Relaxed structures from a DFT study of Mo on Zn's site in Zn2SnO4 (P4122)

They can include metastable forms and reference structures, such as a clean host or a free molecule. Learned potentials proposed many of the starting structures, and made any amorphous part.

A periodic cell (MoO64Sn16Zn31, charge +4), relaxed in r2SCAN with forces of up to 0.45 eV/Å left:
112
Lattice="6.133 6.133 -8.6148 6.133 -6.133 -8.6148 -6.133 6.133 -8.6148" pbc="T T T"
O 5.994 4.651 -23.666
Zn 4.609 6.117 -23.511
O 4.547 3.2 -21.618
O 7.702 3.211 -21.455
Sn 3.055 4.671 -21.504
Zn 6.124 4.747 -21.518
O 4.549 6.068 -21.531
Sn 7.537 3.082 -19.391
O 2.942 4.537 -19.43
O 6.191 4.586 -19.447
O 2.842 1.527 -19.27
O 6.179 1.563 -19.303
O 9.065 1.585 -19.266
O 2.92 7.717 -19.296
Zn 4.611 4.64 -18.299
O 7.733 0.044 -17.275
O 10.846 0.127 -17.313
O 1.453 2.813 -17.299
O 7.699 2.978 -17.308
O 1.566 6.192 -17.301
O 1.574 9.069 -17.312
O 4.53 0.045 -17.187
O 1.417 0.126 -17.152
Zn 6.132 1.342 -17.231
Sn 3.171 1.504 -17.243
Sn 9.089 1.504 -17.223
O 4.564 2.976 -17.152
O 4.573 6.213 -17.163
Sn 3.072 7.57 -17.227
Zn 1.569 4.652 -16.117
Zn 1.539 10.494 -15.988
O -0.005 1.567 -15.35
O 9.421 1.528 -15.194
O 3.2 1.586 -15.198
O 6.083 1.564 -15.159
O 3.2 7.721 -15.155
Zn 4.76 -0.008 -15.064
Sn -1.461 3.123 -15.078
Sn 4.728 3.086 -15.068
Zn -1.37 6.174 -15.074
Zn 4.76 6.155 -15.082
O -0.053 7.74 -15.138
Sn -1.46 9.204 -15.08
O 3.195 -1.572 -14.984
O 6.07 -1.557 -15.013
O 9.325 -1.554 -14.978
O 3.206 4.548 -15.003
O -0.06 4.558 -15.039
O 6.073 4.588 -15.015
Zn 7.648 1.537 -13.959
Zn 1.559 7.687 -14.003
Zn 1.702 1.561 -13.906
O 4.565 -2.925 -12.993
O 4.559 -0.053 -12.979
O -1.569 3.171 -13.045
O 4.561 3.209 -13.005
O -1.573 6.056 -12.997
O 4.578 6.066 -12.96
Sn 3.072 -1.437 -12.91
Zn 6.125 -1.369 -12.93
O 1.554 -0.067 -12.888
O 7.703 -0.077 -12.85
O 1.567 3.209 -12.854
Sn 3.062 4.698 -12.939
Zn 6.139 4.746 -12.945
Zn 0.006 4.765 -12.917
O 1.573 6.08 -12.868
O 7.7 -2.962 -12.803
O 7.716 3.199 -12.845
Zn -1.517 7.671 -11.889
Zn 4.433 7.693 -11.939
Zn -1.56 1.568 -11.803
Zn 4.573 1.552 -11.842
O -3.194 4.578 -10.87
O 2.935 4.561 -10.865
Sn 7.591 -3.009 -10.77
O 2.924 -1.586 -10.844
O 6.19 -1.575 -10.808
Zn 1.37 0.021 -10.766
Zn 7.501 0.039 -10.772
Sn 1.427 3.07 -10.77
Sn 7.59 3.073 -10.769
O 0.06 4.576 -10.834
O 6.269 4.65 -10.798
Zn 1.37 6.125 -10.784
O 0.057 1.577 -10.715
O 2.93 1.588 -10.691
O 6.185 1.606 -10.708
O 6.137 -4.567 -10.5
Zn 4.592 4.361 -9.861
Zn 4.561 -1.484 -9.73
Zn -1.542 4.539 -9.699
O 1.558 0.081 -8.684
O 1.587 2.937 -8.707
Mo 6.133 -4.877 -8.618
Zn -0.001 1.406 -8.616
Sn 3.06 1.437 -8.618
Zn 6.131 1.373 -8.615
O 4.678 -3.321 -8.549
O 4.564 0.057 -8.546
O -1.588 2.938 -8.525
O 4.558 2.937 -8.537
Zn 1.52 -1.491 -7.547
Zn 1.539 4.539 -7.534
O 3.21 1.584 -6.551
O -0.06 1.577 -6.518
Sn -1.429 3.07 -6.461
O 3.19 -1.596 -6.417
Zn 1.557 1.569 -5.431
Sn 3.074 -1.462 -4.343
O 1.581 -0.065 -4.318
Zn 1.523 -0.018 -2.337

A periodic cell (MoO64Sn16Zn31, charge +2, atomic moments summing to 1.9 μB), relaxed in r2SCAN with forces of up to 0.31 eV/Å left:
112
Lattice="6.133 6.133 -8.6148 6.133 -6.133 -8.6148 -6.133 6.133 -8.6148" pbc="T T T"
O 6.042 4.609 -23.654
Zn 4.683 6.121 -23.631
O 4.557 3.211 -21.626
O 4.567 6.089 -21.588
O 7.706 3.21 -21.459
Sn 3.076 4.701 -21.54
Zn 6.135 4.759 -21.536
O 2.959 4.554 -19.461
Sn 7.56 3.07 -19.392
O 6.198 4.573 -19.445
O 2.898 1.544 -19.295
O 6.185 1.566 -19.319
O 9.056 1.572 -19.291
O 2.922 7.713 -19.298
Zn 4.609 4.597 -18.291
O 1.548 2.878 -17.309
O 7.714 2.931 -17.313
O 1.568 6.181 -17.288
O 1.575 9.058 -17.314
O 4.566 0.035 -17.179
O 1.523 0.082 -17.234
O 10.738 0.08 -17.223
Mo 0.004 1.413 -17.233
Sn 3.125 1.432 -17.233
Zn 6.133 1.362 -17.23
Sn 9.14 1.429 -17.231
O 4.567 6.195 -17.167
Sn 3.067 7.563 -17.228
O 4.553 2.932 -17.149
Zn 7.654 4.597 -16.171
Zn 1.56 4.612 -16.117
Zn 1.554 10.634 -16.11
O 9.365 1.546 -15.169
O -0.024 1.621 -15.229
O 3.208 1.572 -15.172
O 3.205 7.71 -15.158
Zn 4.77 -0.006 -15.06
O 6.079 1.567 -15.143
Sn -1.494 3.101 -15.052
Sn 4.705 3.07 -15.07
Zn 4.756 6.144 -15.075
Zn -1.381 6.157 -15.076
O -0.057 7.713 -15.136
Sn -1.439 9.204 -15.082
O 3.201 -1.576 -14.996
O 6.074 -1.567 -15.014
O 9.335 -1.562 -14.999
O 3.202 4.548 -14.991
O -0.084 4.554 -15.035
O 6.066 4.574 -15.017
Zn 1.615 1.572 -13.964
Zn 7.667 1.557 -13.977
Zn 1.56 7.692 -14.006
O 4.56 -2.921 -13.005
O 4.565 -0.058 -12.971
O -1.589 3.199 -13.011
O 4.557 3.209 -13.003
O -1.575 6.068 -12.987
O 4.568 6.078 -12.963
Sn 3.064 -1.431 -12.925
Zn 6.131 -1.37 -12.926
O 1.562 -0.053 -12.885
O 7.707 -0.064 -12.861
Sn 3.066 4.701 -12.923
Zn 0 4.762 -12.921
Zn 6.128 4.758 -12.925
O 1.566 6.075 -12.877
O 7.719 -2.934 -12.835
O 1.57 3.212 -12.844
O 7.707 3.212 -12.836
Zn -1.534 7.689 -11.871
Zn 4.514 7.705 -11.887
Zn -1.56 1.563 -11.821
Zn 4.571 1.558 -11.841
O 2.93 -1.585 -10.856
O 2.929 4.557 -10.853
Sn 7.624 -3.033 -10.794
O 6.215 -1.58 -10.813
Zn 1.375 0.01 -10.773
Zn 7.511 0.023 -10.771
Sn 1.431 3.065 -10.769
Sn 7.569 3.07 -10.765
O -3.206 4.572 -10.849
O 0.056 4.565 -10.833
O 6.222 4.61 -10.806
Zn 1.361 6.127 -10.788
O 0.057 1.568 -10.716
O 2.926 1.577 -10.689
O 6.188 1.579 -10.71
O 6.151 -4.512 -10.619
Zn 4.572 -1.523 -9.73
Zn -1.547 4.542 -9.694
Zn 4.576 4.505 -9.736
O 1.563 0.062 -8.68
O 1.579 2.921 -8.704
O 1.563 6.167 -8.669
O 4.562 0.047 -8.559
Zn -0.001 1.38 -8.616
Sn 3.064 1.43 -8.62
Zn 6.132 1.365 -8.616
O 4.59 -3.261 -8.539
O -1.581 2.921 -8.529
O 4.556 2.925 -8.533
Zn 1.543 4.542 -7.539
O -0.059 1.569 -6.516
O 3.208 1.58 -6.55
Sn -1.433 3.065 -6.464
O 3.171 -1.579 -6.388
Zn 1.558 1.563 -5.411
Sn 3.055 -1.432 -4.309
O 1.563 -0.044 -4.259
Zn 1.448 -0.011 -2.217

A periodic cell (MoO64Sn16Zn31, atomic moments summing to 3.5 μB), relaxed in r2SCAN with forces of up to 0.37 eV/Å left:
112
Lattice="6.133 6.133 -8.6148 6.133 -6.133 -8.6148 -6.133 6.133 -8.6148" pbc="T T T"
Zn 4.712 6.126 -23.655
O 6.065 4.591 -23.647
O 4.56 3.217 -21.629
O 4.567 6.086 -21.583
O 7.707 3.209 -21.46
Zn 6.136 4.764 -21.538
Zn 4.569 7.694 -20.439
O 2.939 4.556 -19.472
Sn 7.561 3.071 -19.391
O 6.189 4.573 -19.444
O 2.936 1.566 -19.314
O 6.191 1.564 -19.322
O 9.054 1.575 -19.288
O 2.918 7.711 -19.298
Zn 4.583 4.583 -18.307
O 1.579 0.067 -17.275
O 1.582 2.916 -17.324
O 7.697 2.933 -17.313
O 1.566 6.184 -17.288
O 1.574 9.06 -17.311
O 4.58 0.036 -17.177
O 10.684 0.072 -17.188
Sn 3.119 1.429 -17.25
Zn 6.132 1.366 -17.229
Sn 9.136 1.429 -17.216
O 4.563 6.188 -17.175
Sn 3.065 7.564 -17.227
O 4.564 2.931 -17.149
Zn 7.678 4.585 -16.157
Zn 1.562 4.597 -16.132
Zn 1.564 10.681 -16.135
O 3.21 1.576 -15.177
O 9.331 1.567 -15.152
O 3.207 7.708 -15.159
Zn 4.763 -0.004 -15.067
O -0.07 1.567 -15.105
O 6.074 1.565 -15.137
Sn 4.704 3.071 -15.07
Zn -1.376 6.141 -15.078
Zn 4.755 6.137 -15.079
O -0.055 7.701 -15.138
Sn -1.428 9.203 -15.083
O 3.208 -1.574 -14.995
O 6.075 -1.567 -15.013
O 9.341 -1.565 -15.002
Sn -1.474 3.081 -15.033
O -0.071 4.553 -15.027
O 3.204 4.553 -14.993
O 6.073 4.574 -15.018
Zn 1.596 1.562 -13.98
Zn 7.668 1.566 -13.98
Zn 1.561 7.694 -14.006
O 4.56 -2.925 -13.007
O 4.566 -0.055 -12.973
O -1.588 3.21 -12.986
O 4.557 3.208 -13.002
O -1.566 6.077 -12.986
O 4.562 6.075 -12.978
O 7.719 -2.923 -12.858
Sn 3.068 -1.435 -12.925
Zn 6.13 -1.368 -12.923
Sn 9.204 -1.423 -12.931
O 1.569 -0.057 -12.871
O 7.698 -0.056 -12.862
Sn 3.062 4.698 -12.923
Zn 0.001 4.765 -12.922
Zn 6.129 4.764 -12.923
O 1.566 6.078 -12.873
O 1.571 3.207 -12.842
O 7.704 3.216 -12.833
Zn -1.534 7.699 -11.869
Zn 4.534 7.694 -11.871
Zn 4.57 1.56 -11.84
O 2.928 -1.58 -10.854
O 2.924 4.559 -10.852
Sn 7.604 -3.058 -10.81
O 6.203 -1.583 -10.82
Zn 1.376 0.003 -10.77
Zn 7.506 0.007 -10.769
Sn 1.43 3.065 -10.77
Sn 7.558 3.07 -10.764
O -3.21 4.567 -10.848
O 0.054 4.566 -10.833
O 6.199 4.591 -10.815
Zn 1.368 6.128 -10.78
O 6.199 -4.568 -10.746
O 0.056 1.564 -10.711
O 2.924 1.575 -10.688
O 6.186 1.567 -10.708
Zn 4.57 -1.539 -9.715
Zn -1.554 4.552 -9.698
Zn 4.568 4.55 -9.711
O 1.567 0.057 -8.674
O 1.575 2.921 -8.701
O 1.548 6.166 -8.669
Mo 6.138 -4.67 -8.62
O 4.565 0.049 -8.56
Zn -0.001 1.371 -8.616
Sn 3.066 1.431 -8.619
Zn 6.131 1.368 -8.615
O 4.548 -3.222 -8.522
O -1.577 2.922 -8.533
O 4.557 2.929 -8.537
Zn 1.549 4.55 -7.533
O -0.058 1.565 -6.52
O 3.212 1.579 -6.549
Sn -1.433 3.065 -6.464
O 3.189 -1.575 -6.377
Zn 1.562 1.562 -5.407
Sn 3.062 -1.423 -4.304
O 1.565 -0.047 -4.265
Zn 1.42 -0.007 -2.193

A periodic cell (MoO64Sn16Zn31, charge +1, atomic moments summing to 2.8 μB), relaxed in r2SCAN with forces of up to 0.26 eV/Å left:
112
Lattice="6.133 6.133 -8.6148 6.133 -6.133 -8.6148 -6.133 6.133 -8.6148" pbc="T T T"
O 6.063 4.592 -23.651
Zn 4.711 6.129 -23.653
O 4.559 3.215 -21.631
O 4.569 6.088 -21.584
O 7.71 3.206 -21.46
Zn 6.136 4.764 -21.54
Zn 4.57 7.692 -20.435
O 2.939 4.554 -19.473
Sn 7.561 3.071 -19.393
O 6.196 4.571 -19.445
O 2.932 1.57 -19.312
O 6.192 1.566 -19.328
O 9.058 1.579 -19.283
O 2.917 7.715 -19.297
Zn 4.589 4.588 -18.311
O 1.562 0.08 -17.271
Sn 3.126 1.427 -17.25
O 1.563 2.898 -17.316
O 7.701 2.936 -17.31
O 1.564 6.184 -17.287
O 1.577 9.066 -17.308
O 4.582 0.036 -17.179
O 10.702 0.08 -17.191
Zn 6.132 1.367 -17.231
Sn 9.139 1.427 -17.212
O 4.563 2.936 -17.152
O 4.563 6.19 -17.175
Sn 3.063 7.564 -17.229
Zn 7.673 4.589 -16.152
Zn 1.558 4.596 -16.136
Zn 1.563 10.687 -16.135
O 3.207 1.579 -15.18
O 9.333 1.57 -15.15
O 3.208 7.711 -15.161
Zn 4.762 -0.004 -15.066
O -0.064 1.563 -15.127
O 6.072 1.566 -15.135
Sn 4.703 3.072 -15.069
Zn -1.376 6.143 -15.079
Zn 4.751 6.135 -15.077
O -0.056 7.703 -15.137
Sn -1.426 9.204 -15.088
O 3.207 -1.575 -14.994
O 6.073 -1.568 -15.015
O 9.343 -1.565 -15.003
Sn -1.471 3.077 -15.041
O -0.075 4.549 -15.031
O 3.198 4.547 -14.996
O 6.068 4.572 -15.017
Zn 1.594 1.559 -13.981
Zn 7.666 1.564 -13.977
Zn 1.561 7.692 -14.008
O 4.558 -2.928 -13.002
O 4.565 -0.056 -12.972
O -1.591 3.207 -12.989
O 4.553 3.205 -13.002
O -1.567 6.074 -12.987
O 4.563 6.075 -12.974
O 7.721 -2.926 -12.86
Sn 3.067 -1.434 -12.923
Zn 6.129 -1.368 -12.924
Sn 9.206 -1.42 -12.933
O 1.568 -0.058 -12.873
O 7.697 -0.058 -12.861
Sn 3.064 4.699 -12.925
Zn 0.002 4.766 -12.923
Zn 6.127 4.764 -12.921
O 1.567 6.077 -12.875
O 1.573 3.205 -12.846
O 7.703 3.215 -12.832
Zn -1.535 7.697 -11.872
Zn 4.538 7.692 -11.868
Zn 4.57 1.559 -11.839
O 2.932 -1.585 -10.852
O 2.923 4.559 -10.853
Sn 7.602 -3.056 -10.807
O 6.205 -1.585 -10.817
Zn 1.379 0.002 -10.77
Zn 7.506 0.009 -10.769
Sn 1.429 3.066 -10.77
Sn 7.557 3.07 -10.76
O -3.212 4.568 -10.844
O 0.058 4.565 -10.833
O 6.201 4.591 -10.811
Zn 1.368 6.129 -10.781
O 6.197 -4.571 -10.721
O 0.06 1.564 -10.713
O 2.924 1.578 -10.686
O 6.187 1.57 -10.71
Zn 4.573 -1.537 -9.712
Zn -1.55 4.552 -9.7
Zn 4.568 4.554 -9.713
O 1.568 0.058 -8.673
O 1.577 2.923 -8.7
O 1.549 6.17 -8.668
Mo 6.132 -4.684 -8.616
O 4.566 0.051 -8.561
Zn -0.001 1.369 -8.616
Sn 3.068 1.431 -8.618
Zn 6.132 1.37 -8.616
O 4.568 -3.235 -8.532
O -1.579 2.923 -8.533
O 4.554 2.933 -8.54
Zn 1.548 4.553 -7.533
O 3.214 1.582 -6.551
O -0.062 1.564 -6.519
Sn -1.432 3.066 -6.462
O 3.191 -1.58 -6.374
Zn 1.561 1.559 -5.412
Sn 3.057 -1.42 -4.3
O 1.562 -0.045 -4.263
Zn 1.421 -0.005 -2.193

A periodic cell (MoO64Sn16Zn31, charge +3, atomic moments summing to 0.9 μB), relaxed in r2SCAN with forces of up to 0.37 eV/Å left:
112
Lattice="6.133 6.133 -8.6148 6.133 -6.133 -8.6148 -6.133 6.133 -8.6148" pbc="T T T"
O 6.011 4.633 -23.665
Zn 4.644 6.117 -23.57
O 4.547 3.206 -21.629
O 4.562 6.077 -21.563
O 7.701 3.212 -21.459
Sn 3.066 4.69 -21.52
Zn 6.131 4.748 -21.529
Sn 7.544 3.079 -19.394
O 2.958 4.55 -19.445
O 6.191 4.581 -19.445
O 2.862 1.527 -19.287
O 6.176 1.567 -19.315
O 9.047 1.577 -19.285
O 2.926 7.717 -19.295
Zn 4.612 4.614 -18.287
O 10.783 0.119 -17.33
O 1.516 2.846 -17.303
O 7.711 2.945 -17.314
O 1.567 6.187 -17.294
O 1.577 9.066 -17.309
O 4.557 0.036 -17.18
Zn 6.133 1.358 -17.231
Sn 3.146 1.453 -17.236
Sn 9.118 1.454 -17.228
O 4.569 6.204 -17.163
Sn 3.067 7.568 -17.224
O 1.48 0.118 -17.133
O 4.554 2.945 -17.148
Zn 1.563 4.631 -16.119
Zn 1.552 10.588 -16.06
O -0.005 1.598 -15.315
O 9.402 1.527 -15.176
O 3.217 1.577 -15.178
O 3.206 7.712 -15.154
Zn 4.774 -0.005 -15.054
O 6.088 1.567 -15.148
Sn -1.491 3.118 -15.072
Sn 4.721 3.079 -15.068
Zn 4.76 6.147 -15.077
Zn -1.377 6.167 -15.076
O -0.056 7.724 -15.138
Sn -1.448 9.2 -15.09
O 3.203 -1.572 -14.985
O 6.074 -1.566 -15.009
O 9.329 -1.559 -14.991
O 3.203 4.546 -14.998
O -0.077 4.551 -15.042
O 6.073 4.581 -15.016
Zn 7.663 1.547 -13.964
Zn 1.559 7.692 -14.007
Zn 1.674 1.564 -13.935
O 4.565 -2.927 -12.993
O 4.562 -0.058 -12.968
O -1.578 3.185 -13.031
O 4.562 3.211 -13.003
O -1.573 6.062 -12.995
O 4.575 6.071 -12.957
Sn 3.067 -1.437 -12.915
Zn 6.127 -1.371 -12.924
O 1.556 -0.061 -12.891
O 7.704 -0.071 -12.852
O 1.565 3.207 -12.855
Sn 3.064 4.696 -12.932
Zn 6.133 4.747 -12.933
Zn 0.004 4.763 -12.922
O 1.57 6.075 -12.88
O 7.708 -2.948 -12.816
O 7.717 3.206 -12.834
Zn -1.532 7.68 -11.884
Zn 4.457 7.697 -11.914
Zn -1.558 1.562 -11.814
Zn 4.573 1.558 -11.839
O -3.199 4.574 -10.858
O 2.927 4.561 -10.863
Sn 7.623 -3.015 -10.776
O 2.928 -1.587 -10.849
O 6.208 -1.583 -10.805
Zn 1.371 0.013 -10.77
Zn 7.507 0.033 -10.771
Sn 1.433 3.067 -10.773
Sn 7.577 3.068 -10.758
O 0.057 4.567 -10.838
O 6.251 4.634 -10.797
Zn 1.357 6.129 -10.794
O 0.058 1.572 -10.718
O 2.926 1.579 -10.693
O 6.187 1.59 -10.708
O 6.136 -4.535 -10.533
Zn 4.578 4.455 -9.787
Zn 4.568 -1.503 -9.728
Zn -1.541 4.539 -9.694
O 1.561 0.07 -8.683
O 1.58 2.928 -8.708
O 1.574 6.169 -8.669
Mo 6.132 -4.784 -8.616
O 4.563 0.053 -8.553
Zn -0.001 1.392 -8.616
Sn 3.064 1.435 -8.622
Zn 6.132 1.373 -8.615
O 4.616 -3.288 -8.545
O -1.581 2.929 -8.526
O 4.554 2.933 -8.539
Zn 1.519 -1.52 -7.559
Zn 1.537 4.539 -7.54
O 3.204 1.583 -6.552
O -0.061 1.573 -6.515
Sn -1.435 3.067 -6.459
O 3.173 -1.584 -6.403
Zn 1.556 1.563 -5.418
Sn 3.064 -1.442 -4.328
O 1.569 -0.056 -4.285
Zn 1.486 -0.016 -2.277

A periodic cell (MoO64Sn16Zn31, charge +4), relaxed in r2SCAN with forces of up to 0.12 eV/Å left:
112
Lattice="6.133 6.133 -8.6148 6.133 -6.133 -8.6148 -6.133 6.133 -8.6148" pbc="T T T"
Zn 4.626 6.048 -23.724
O 6.075 4.598 -23.61
O 4.546 3.208 -21.625
O 4.599 6.074 -21.618
O 7.7 3.252 -21.452
Zn 6.047 4.625 -21.507
Zn 4.546 7.686 -20.457
O 2.931 4.563 -19.463
O 6.201 4.581 -19.451
O 2.922 1.585 -19.357
Sn 7.56 3.061 -19.368
O 6.185 1.566 -19.319
O 9.064 1.585 -19.31
O 2.929 7.718 -19.301
Zn 4.555 4.595 -18.307
O 7.699 0.047 -17.292
Sn 3.064 1.417 -17.348
O 1.565 2.89 -17.315
O 7.72 2.929 -17.301
O 1.571 6.192 -17.29
O 1.584 9.057 -17.311
O 1.545 0.087 -17.232
O 10.713 0.064 -17.163
Zn 6.134 1.36 -17.227
Sn 9.193 1.423 -17.241
O 4.573 6.184 -17.162
Zn 0.011 7.506 -17.231
Sn 3.07 7.564 -17.234
O 4.541 0.061 -17.129
O 4.499 2.901 -17.094
Zn 1.549 4.59 -16.197
Zn 1.557 10.673 -16.157
O 9.381 1.566 -15.156
O 3.224 7.708 -15.155
Zn 4.83 -0.059 -15.081
O 2.973 1.573 -15.07
O 6.021 1.568 -15.117
Sn 4.774 3.148 -15.077
Zn -1.364 6.159 -15.07
Zn 4.794 6.181 -15.081
O -0.041 7.701 -15.124
Sn -1.421 9.193 -15.081
O 3.211 -1.57 -14.967
O 6.092 -1.577 -15.007
O 9.338 -1.585 -14.99
O 0.062 1.567 -14.959
O -0.04 4.502 -14.997
O 3.174 4.494 -14.972
O 6.106 4.622 -15.004
Mo 1.548 1.544 -14.001
Zn 7.68 1.579 -13.971
Zn 1.573 7.689 -14.026
O 4.603 -2.959 -13.012
O 4.5 -0.039 -13
O 1.569 0.066 -13.036
O -1.569 3.212 -13.029
O 4.494 3.179 -13.029
O -1.578 6.098 -12.988
O 4.623 6.107 -12.991
Sn 3.148 -1.539 -12.904
Zn 6.154 -1.361 -12.924
Sn 9.19 -1.418 -12.917
O 7.699 -0.038 -12.874
O 1.577 2.967 -12.927
Sn -3.076 4.726 -12.899
Zn -0.061 4.837 -12.92
Sn 3.148 4.779 -12.925
Zn 6.183 4.79 -12.912
O 1.568 6.024 -12.884
O 7.713 -2.897 -12.847
O 7.709 3.225 -12.84
Zn -1.552 7.709 -11.87
Zn 4.587 1.557 -11.808
O 2.894 -1.525 -10.867
O 0.065 4.54 -10.875
O 2.902 4.499 -10.908
O 6.212 -4.563 -10.759
Sn 7.562 -3.041 -10.795
O 6.179 -1.553 -10.837
Zn 7.513 0.017 -10.768
O 0.091 1.542 -10.765
Sn 7.565 3.069 -10.763
O -3.211 4.577 -10.838
O 6.185 4.573 -10.832
Zn 1.364 6.133 -10.774
O 2.892 1.563 -10.682
O 6.19 1.572 -10.71
Zn 1.368 -0.036 -10.608
Sn 1.419 3.064 -10.649
Zn 4.597 -1.538 -9.686
Zn 4.593 4.549 -9.689
Zn -1.572 4.556 -9.696
Zn 6.099 -4.771 -8.772
O 1.57 0.075 -8.62
Zn -0.005 1.37 -8.587
Sn 3.089 1.428 -8.585
O 1.584 2.919 -8.642
O 4.607 -3.244 -8.513
O 4.575 0.044 -8.541
O -1.557 2.922 -8.544
O 4.56 2.928 -8.535
Zn 1.567 -1.542 -7.534
Zn 1.568 4.574 -7.513
Sn 4.595 -2.988 -6.477
O -0.03 1.58 -6.517
O 3.231 1.582 -6.532
Sn -1.408 3.056 -6.481
O 3.179 -1.529 -6.368
Zn 1.58 1.585 -5.38
O 1.58 -0.03 -4.252
Zn -1.538 1.566 -3.23
Zn 1.373 -0.005 -2.184

A periodic cell (MoO64Sn16Zn31, charge +2, atomic moments summing to 1.9 μB), relaxed in r2SCAN with forces of up to 0.13 eV/Å left:
112
Lattice="6.133 6.133 -8.6148 6.133 -6.133 -8.6148 -6.133 6.133 -8.6148" pbc="T T T"
Zn 4.671 6.087 -23.706
O 6.072 4.584 -23.619
O 4.55 3.204 -21.622
O 4.583 6.07 -21.601
Zn 6.086 4.67 -21.513
O 7.706 3.222 -21.45
Zn 4.555 7.687 -20.453
O 2.929 4.559 -19.464
Sn 7.563 3.053 -19.374
O 6.201 4.568 -19.444
O 2.921 1.58 -19.315
O 6.188 1.559 -19.325
O 9.064 1.579 -19.304
O 2.927 7.717 -19.301
Zn 4.566 4.584 -18.309
O 7.698 0.05 -17.285
Sn 3.066 1.433 -17.272
O 1.567 2.916 -17.309
O 7.715 2.929 -17.306
O 1.571 6.197 -17.289
O 1.582 9.058 -17.315
O 1.553 0.079 -17.239
O 10.703 0.063 -17.165
Zn 6.133 1.366 -17.23
Sn 9.19 1.428 -17.237
O 4.572 6.192 -17.178
Zn 0.004 7.505 -17.231
Sn 3.071 7.568 -17.234
O 4.552 0.06 -17.149
O 4.538 2.917 -17.129
Zn 1.558 4.596 -16.17
Zn 1.556 10.681 -16.156
O 9.356 1.574 -15.159
O 3.214 7.713 -15.161
Zn 4.804 -0.033 -15.079
O -0.039 1.574 -15.071
O 3.131 1.614 -15.131
O 6.05 1.566 -15.126
Sn -1.489 3.11 -15.082
Sn 4.73 3.102 -15.078
Zn -1.371 6.149 -15.073
Zn 4.768 6.153 -15.082
O -0.049 7.7 -15.128
Sn -1.426 9.193 -15.081
O 3.209 -1.572 -14.982
O 6.087 -1.575 -15.013
O 9.341 -1.581 -14.989
O -0.049 4.538 -15.005
O 3.198 4.542 -14.986
O 6.085 4.59 -15.018
Mo 1.535 1.534 -13.999
Zn 7.682 1.569 -13.99
Zn 1.568 7.684 -14.012
O 4.577 -2.944 -13.009
O 4.533 -0.048 -12.989
O -1.572 3.209 -13.015
O 4.54 3.199 -13.014
O -1.578 6.089 -12.981
O 4.585 6.088 -12.982
Sn 3.108 -1.491 -12.915
Zn 6.142 -1.366 -12.921
Sn 9.191 -1.428 -12.916
O 1.575 -0.039 -12.926
O 7.7 -0.047 -12.873
O 1.617 3.125 -12.864
Sn 3.1 4.73 -12.923
Zn -0.035 4.808 -12.917
Zn 6.146 4.771 -12.919
O 1.566 6.05 -12.874
O 7.712 -2.917 -12.841
O 7.711 3.214 -12.839
Zn 4.587 1.561 -11.827
Zn -1.563 7.696 -11.847
O 2.909 -1.557 -10.861
O 2.918 4.536 -10.872
O 0.063 4.553 -10.851
Sn 7.563 -3.053 -10.778
O 6.185 -1.559 -10.83
Zn 7.511 0.009 -10.77
O 0.085 1.548 -10.756
Sn 7.565 3.071 -10.767
O -3.207 4.568 -10.845
O 6.193 4.575 -10.823
Zn 1.375 6.128 -10.768
O 6.202 -4.565 -10.732
Zn 1.382 -0.03 -10.679
O 2.914 1.566 -10.684
O 6.193 1.57 -10.711
Sn 1.432 3.066 -10.726
Zn 4.582 -1.55 -9.692
Zn -1.562 4.572 -9.696
Zn 4.584 4.566 -9.694
Zn 6.108 -4.76 -8.699
O 1.58 2.922 -8.682
O 1.571 0.067 -8.646
O 4.57 0.05 -8.553
Zn 0 1.374 -8.608
Sn 3.081 1.433 -8.602
O 4.576 -3.224 -8.522
O -1.564 2.927 -8.54
O 4.559 2.931 -8.534
Zn 1.559 -1.548 -7.533
Zn 1.565 4.569 -7.526
O -0.048 1.569 -6.52
O 3.217 1.582 -6.541
Sn -1.42 3.061 -6.472
O 3.192 -1.553 -6.374
Zn 1.565 1.566 -5.387
Sn 3.059 -1.42 -4.298
O 1.568 -0.048 -4.253
Zn -1.546 1.557 -3.231
Zn 1.383 -0.002 -2.163
